{"formula": "Ga4Pd2RuCa", "sg": "No. 166", "xc": "DFT (r2SCAN)", "nearest-neighbour Pd–Ga distance [angstrom]": 2.55, "nearest-neighbour Ru–Ga distance [angstrom]": 2.58, "nearest-neighbour Ca–Ga distance [angstrom]": 3.09}
{"formula": "Bi3Sb", "sg": "No. 25", "xc": "r2SCAN+rVV10", "nearest-neighbour Bi–Sb distance [angstrom]": 2.97, "nearest-neighbour spacing d(Bi–Bi) [angstrom]": 3.03}
{"formula": "CuFeZr2", "sg": "No. 123", "xc": "DFT (r2SCAN)", "nearest-neighbour Zr–Fe distance [angstrom]": 2.77, "nearest-neighbour Zr–Cu distance [angstrom]": 2.84}
{"formula": "CuSmBaSe2S", "sg": "No. 63", "xc": "r2SCAN+rVV10", "nearest-neighbour Cu–S distance [angstrom]": 2.43, "nearest-neighbour Cu–Se distance [angstrom]": 2.46, "nearest-neighbour Sm–S distance [angstrom]": 2.76, "nearest-neighbour Ba–S distance [angstrom]": 3.16}
{"formula": "V6Cr5Co", "sg": "Immm", "xc": "DFT (r2SCAN)", "nearest-neighbour V–Cr distance [angstrom]": 2.52, "nearest-neighbour V–Co distance [angstrom]": 2.53}
{"formula": "YP5O14", "sg": "No. 15", "xc": "DFT (r2SCAN)", "nearest-neighbour P–O distance [angstrom]": 1.46, "nearest-neighbour Y–O distance [angstrom]": 2.28}
{"formula": "Al8Ge", "sg": "No. 139", "xc": "DFT (r2SCAN)", "nearest-neighbour spacing d(Al–Al) [angstrom]": 2.80, "nearest-neighbour Al–Ge distance [angstrom]": 2.84}
{"formula": "WTa3", "sg": "No. 63", "xc": "DFT (r2SCAN)", "nearest-neighbour Ta–W distance [angstrom]": 2.81, "nearest-neighbour spacing d(Ta–Ta) [angstrom]": 2.82}
{"formula": "ordered La2In0.75Ga0.25", "sg": "No. 36", "xc": "DFT (r2SCAN)", "nearest-neighbour La–Ga distance [angstrom]": 3.15, "nearest-neighbour La–In distance [angstrom]": 3.27}
{"formula": "Ga3Ir4Ti", "sg": "No. 51", "xc": "DFT (r2SCAN)", "nearest-neighbour Ir–Ga distance [angstrom]": 2.60, "nearest-neighbour Ti–Ir distance [angstrom]": 2.66}
{"formula": "Zn11Ca3", "sg": "No. 71", "xc": "DFT (r2SCAN)", "nearest-neighbour spacing d(Zn–Zn) [angstrom]": 2.55, "nearest-neighbour Ca–Zn distance [angstrom]": 3.06}
{"formula": "Ag2ICl2", "sg": "Immm", "xc": "r2SCAN+rVV10", "nearest-neighbour Ag–Cl distance [angstrom]": 2.56, "nearest-neighbour Ag–I distance [angstrom]": 2.83}
{"formula": "HgZr4(PO4)6", "sg": "R-3", "xc": "DFT (r2SCAN)", "nearest-neighbour P–O distance [angstrom]": 1.52, "nearest-neighbour Zr–O distance [angstrom]": 2.02, "nearest-neighbour Hg–O distance [angstrom]": 2.44}
{"formula": "Pd9Mn2W", "sg": "No. 123", "xc": "DFT (r2SCAN)", "nearest-neighbour spacing d(Pd–Pd) [angstrom]": 2.71, "nearest-neighbour W–Pd distance [angstrom]": 2.71, "nearest-neighbour Mn–Pd distance [angstrom]": 2.73}
{"formula": "Au2Y3Ca", "sg": "No. 26", "xc": "DFT (r2SCAN)", "nearest-neighbour Y–Au distance [angstrom]": 2.89, "nearest-neighbour Ca–Au distance [angstrom]": 3.02}
{"formula": "IrMgCa", "sg": "No. 62", "xc": "DFT (r2SCAN)", "nearest-neighbour Mg–Ir distance [angstrom]": 2.69, "nearest-neighbour Ca–Ir distance [angstrom]": 3.01}
{"formula": "Li7N2Br", "sg": "No. 65", "xc": "DFT (r2SCAN)", "nearest-neighbour Li–N distance [angstrom]": 1.92, "nearest-neighbour Li–Br distance [angstrom]": 2.83}
{"formula": "La3InB", "sg": "Pm-3m", "xc": "DFT (r2SCAN)", "nearest-neighbour La–B distance [angstrom]": 2.67, "nearest-neighbour La–In distance [angstrom]": 3.78}
{"formula": "SnIn2Sr", "sg": "No. 123", "xc": "DFT (r2SCAN)", "nearest-neighbour spacing d(In–In) [angstrom]": 3.38, "nearest-neighbour Sr–Sn distance [angstrom]": 3.38}
{"formula": "ZnCo4Ti3", "sg": "No. 166", "xc": "DFT (r2SCAN)", "nearest-neighbour Ti–Co distance [angstrom]": 2.48, "nearest-neighbour Co–Zn distance [angstrom]": 2.57}
{"formula": "RhAu3Sn6", "sg": "P21/c", "xc": "DFT (r2SCAN)", "nearest-neighbour Rh–Sn distance [angstrom]": 2.65, "nearest-neighbour Au–Sn distance [angstrom]": 2.75}
{"formula": "Al5CrLa", "sg": "No. 123", "xc": "DFT (r2SCAN)", "nearest-neighbour Cr–Al distance [angstrom]": 2.61, "nearest-neighbour spacing d(Al–Al) [angstrom]": 2.72, "nearest-neighbour La–Al distance [angstrom]": 3.13}
{"formula": "ordered Ba0.8Sr0.2Mg", "sg": "No. 123", "xc": "DFT (r2SCAN)", "nearest-neighbour Sr–Mg distance [angstrom]": 3.63, "nearest-neighbour Ba–Mg distance [angstrom]": 3.78}
{"formula": "TaRhIrGa", "sg": "I-4m2", "xc": "DFT (r2SCAN)", "nearest-neighbour Rh–Ga distance [angstrom]": 2.72, "nearest-neighbour Ta–Ir distance [angstrom]": 2.72, "nearest-neighbour Ta–Rh distance [angstrom]": 2.72}